* GaAlAs2 (P-4m2) with Zn on 6.25% of the Al sites (6.8×10²⁰ cm⁻³), ordered alloy, periodic array of neutral dopants, at the undoped r2SCAN lattice, no spin-orbit coupling: LAK on r2SCAN geometries (remark: not checked against measurements) distance of the Fermi level below the top of the valence band when as many holes are added to the undoped host's rigid bands 0.185 eV, density of states at E_F with the host bands unperturbed and E_F shifted to give the same hole concentration 5.9e+21 per eV per cm³